First-principles data

With HSE06 on r²SCAN geometries, we obtain for Ca substituting for Al at an a-type threading edge dislocation (TED) in AlN (No. 186) (Burgers vector 1/3⟨11-20⟩, line along [0001], glide plane (1-100), core structure: 4 ring, one defect per 10.0 Å of line) (remark: the same calculation in r2SCAN missed its lab check in Si; the clean core has a lower form, which was corrected for) a defect–dislocation binding energy at E_F = E_V + 0.5 eV, positive for attraction of 3.68 eV and a defect–dislocation binding energy at E_F = E_V + 3.72 eV, positive for attraction of 3.61 eV. With HSE06 on r²SCAN geometries, we obtain for an O atom (bonded to 1 In, 1 Ga and 2 Zn; to 1 In, 1 Ga and 1 Zn without the defect; 2.77 Å from the defect) at an O vacancy with one H 2.1 Å away (charge -1; as H on metal; the missing O was bonded to 2 Ga and 1 Zn; the metals nearest to the vacant site are Ga at 1.4 Å, Ga at 1.4 Å, Zn at 2.1 Å, In at 3.1 Å and Zn at 3.1 Å) in a-In–Ga–Zn–O with cation ratio In:Ga:Zn = 1:1:2 (remark: such values missed their lab check; a learned potential made the glass; metals trap two of the electrons, and in HSE06 such forms are almost never as stable as charge +1) a C_Q(¹⁷O) of 2.61 MHz.